Computed values

Formula; Symmetry; Theory; Remark; Result
Pd8Au; I4/mmm, No. 139; r²SCAN; -; "plasma frequency 5.90 eV; rms band velocity at the Fermi level 3.55 ×10⁵ m/s; product of resistivity and mean free path 6.92 ×10⁻¹⁶ Ω m²; lowest Drude plasma frequency 5.90 eV; maximum Drude plasma frequency 5.91 eV; ρ0λ along the best axis 6.80 ×10⁻¹⁶ Ω m²"
LaMgRh2; P4/mmm, No. 123; r²SCAN; metallic, and in good metals electrons carry most of the heat; "bulk/shear modulus ratio 2.71; longitudinal sound velocity 4.34 km/s; transverse sound velocity 2.16 km/s; average sound velocity 2.42 km/s; Debye temperature TD 272 K; theoretical minimum κL 0.68 W/m-K"